[vdW-DF2] Mo(C₆H₆)₂(ads) on bare β-phase Mo₂N(001), intact molecule, surface coverage 0.69 nm^-2 (remark: partly dissociated, with a bond stretched by over 18%; the surface is metastable, as it has a lower form): shortest bond length between an Mo atom of the adsorbate and an N atom of the surface = 2.08 Å
[r²SCAN+rVV10] MoO2Cl2 adsorbed on AlN(0001), with NH2 on three in four of the top Al atoms and NH3 on the rest, coverage 1.00 per nm², intact (remark: the slab has an unscreened polarization field): shortest bond length between an Mo atom of the adsorbate and an N atom of the surface = 2.39 Å, shortest H···O hydrogen-bond distance (surface N-H donor) = 1.94 Å, maximum change in Mo–Cl bond length upon adsorption = 0.100 Å, maximum change in Mo–O bond length upon adsorption = 0.017 Å